Ba2Pd2SiGe5 [Amm2], +2.4% shear strain between [010] and [100]; r2SCAN meta-GGA; density of states within about 0.2 eV of the Fermi level: 0.352 states/eV per atom; energy relative to the unstrained cell: 0.681 meV/atom; shear stress: 0.585 GPa
SrBaNI [P-3m1]; PET-MAD-S 1.6 (machine-learned potential); shear modulus (Hill average): 23.51 GPa; Young's modulus (Hill average): 59.10 GPa; elastic constant C11: 69.89 GPa; elastic constant C12: 27.22 GPa; elastic constant C13: 22.55 GPa; elastic constant C33: 80.86 GPa
tetragonal In2CoSc3 [P4/mmm], -1.2% equibiaxial strain in (110); GGA-PBEsol; strain normal to the (110) plane: 0.883 %
Sc2CSb [P63/mmc], on the lattice of Ti2CSb; GGA-PBEsol; density of states within about 0.2 eV of the Fermi level: 0.233 states/eV per atom
tetragonal Ag2SbAlSe4 [I-4]; GGA-PBEsol; formation energy: -0.3 eV/atom
Sr2Cr3As2O2 [I-4m2], at 8 GPa; r2SCAN meta-GGA; change in volume: -8.588 %
monoclinic Al2IBr [C2/m]; r2SCAN+D3(BJ); hole mass (harmonic mean over directions): 0.301 m_e; shear modulus (Hill average): 7.72 GPa; Young's modulus (Hill average): 19.63 GPa; Poisson's ratio (Hill average): 0.271
monoclinic Al3Ag2CuS6 [C2]; r2SCAN meta-GGA; formation energy: -0.9 eV/atom
tetragonal Bi2Mn2Ba [I4/mmm], P = 0.5 GPa; PBEsol+SOC; magnetic moment: 0.0 μB/atom
tetragonal Mg2AuBaSi [I4mm]; HSEsol; volume: 24 Å³/atom
monoclinic GaScN2 [P2/m], -2.4% equibiaxial strain in (100); RS-DDH; theoretical smallest direct gap: 2.331 eV
orthorhombic AlCuCoTa [Pmm2]; SOGGA; formation energy: 0.0 eV/atom
tetragonal RePtTi2 [P4/mmm]; r2SCAN meta-GGA; density of states within about 0.2 eV of the Fermi level: 0.583 states/eV per atom; mean Fermi velocity: 4.034 10⁵ m/s; Drude plasma energy (mean over directions): 4.455 eV; Drude plasma energy (in the basal plane): 4.037 eV; Drude plasma energy (along c): 5.190 eV; resistivity times mean free path, ρλ (mean over directions): 11.60 10⁻¹⁶ Ω m²
tetragonal CuAuPt2 [P4/mmm], with the lattice vectors of Ni2AuCu; PET-OMat-S (machine-learned potential) (remark: without LO-TO splitting); highest zone-center phonon: 277 cm-1
tetragonal CHN; HSE06+BSE; binding energy of the lowest direct exciton: 4.712 eV; energy of the lowest bright exciton: 5.002 eV; refractive index at 589 nm with excitons: 1.597
ZrPd2Ga [Fm-3m]; GGA-PBEsol; lowest optical phonon at the zone centre (negative if imaginary): 76.14 cm⁻¹
tetragonal Ag2Sr4N [I4/mmm]; optB88-vdW; density of states within about 0.2 eV of the Fermi level: 0.507 states/eV per atom
monoclinic LuLaS2F2 [C2/m]; r2SCAN+D4; theoretical band gap: 2.6 eV
Cs2AgAuTiS4 [C222], at 1 GPa; r2SCAN meta-GGA; static dielectric constant: 8
trigonal Ta2K3AsO9 [P-3m1]; HSE06 hybrid DFT; theoretical band gap: 4.3 eV
tetragonal RuCo2Si2 [I4/mmm], (001) plane strained biaxially by +2%, remaining dimensions unchanged; r2SCAN meta-GGA (remark: without LO-TO splitting); highest zone-center phonon: 511 cm-1
trigonal Al3Pt [P-3m1], with the lattice vectors of CuAl3; HSE06 hybrid DFT; theoretical band gap: 0.0 eV
InGaN2 [R-3m], +1.6% biaxial strain in the (10-10) plane, other dimensions held; PET-OMAD-S (machine-learned potential); energy relative to the unstrained cell: 7.533 meV/atom; mean in-plane stress, positive in tension: 6.539 GPa
cubic Zr4BN3 [Pm-3m]; PET-OMAD-S (machine-learned potential) (remark: without LO-TO splitting); highest zone-center phonon: 596 cm-1
hexagonal Sr3BSbO3 [P63/mmc]; GGA-PBEsol; formation energy: -2.4 eV/atom
In3Al2P2As3 [R3m]; HSE06 hybrid DFT; lowest optical phonon at the zone centre (negative if imaginary): 38.58 cm⁻¹
orthorhombic CuRh2Pt [Cmmm]; HSE06 hybrid DFT; theoretical band gap: 0.0 eV
orthorhombic W2TiZrN2 [Amm2]; r2SCAN meta-GGA; volume: 13 Å³/atom
orthorhombic platinum monogermanide; PET-OMAD-S (machine-learned potential); highest zone-centre vibration of the computed cell: 248.7 cm⁻¹
trigonal V2TiSi2C5 [P3m1], with the lattice vectors of TiNb2Si2C5; r2SCAN-L; density of states within about 0.2 eV of the Fermi level: 0.527 states/eV per atom
hexagonal InCu6Cd [P-6m2]; DFT-LDA; volume: 13 Å³/atom
IBrCl2 [P-1], at 8 GPa; DD-r2SCANH; theoretical band gap: 2.3 eV